According to r²SCAN, Sn3Ni2Y3 (Cmcm) has a Sn 5p PDOS per atom integrated over occupied states of 3.1 and a tin 5p band centre (filled states only, Fermi level at zero) of -2.72 eV.

At the r2SCAN+rVV10 level, C18H14N2O2S2 (P2_1/c) shows a CBM effective mass of 8.80 m_0.

According to HSE, Pb4CuS2O14H6 (P-1) has a size of the largest magnetic moment inside any copper atomic sphere of 0.76 Bohr magnetons.

At the r²SCAN level, GaZnAg6Sr2 (C2/m) shows a product of resistivity and electron mean free path along the least favourable axis of 25.7 ×10⁻¹⁶ Ω m².

According to r²SCAN, dinickel trisulfide (R-3) has a Curie point of 237 K, a T_MF of 335 K, a Curie–Weiss temperature of -329 K and a magnon bandwidth of 213 meV.

According to r2SCAN+rVV10, PtNb2Se2S4 (C2/m) has an average net Bader charge per Pt atom of 0.06 e, an average net Bader charge per Nb atom of 1.86 e, an average net Bader charge per Se atom of -0.43 e and an average net Bader charge per S atom of -0.73 e.

According to r²SCAN, Ba2Pd6InGe (C2/m) has an average atomic basin volume of barium from Bader analysis of 27.1 Å^3, an average atomic basin volume of palladium from Bader analysis of 22.6 Å^3, an average atomic basin volume of indium from Bader analysis of 22.0 Å^3 and an average atomic basin volume of germanium from Bader analysis of 17.5 Å^3.

According to r²SCAN, Ag2PtCa8 (Cm) has an atomic volume of 32.9 Å^3/atom.

At the r²SCAN level, strontium hydroxide bromide (C2/m) shows a main component V_zz of the EFG tensor at Sr of 6.47 ×10²¹ V/m², a strontium electric field gradient (EFG) asymmetry parameter of 0.65, a Sr quadrupolar coupling magnitude of 47.7 MHz, a highest NQR transition frequency for Sr of 7.67 MHz, a main component V_zz of the EFG tensor at O of 13.1 ×10²¹ V/m² and an oxygen electric field gradient (EFG) asymmetry parameter of 0.04.

According to r2SCAN+U, VTaAlO6 (P4_2nm) has a CBM effective mass of 12.00 m_0.

According to r²SCAN, Ti2Ge (P-62m) has a λ at the reflectance dip of 490 nm and a reflectance at the dip minimum of 41 %.

According to r²SCAN, SnTi2P (R3m) has a λ at the reflectance dip of 460 nm and a reflectance at the dip minimum of 46 %.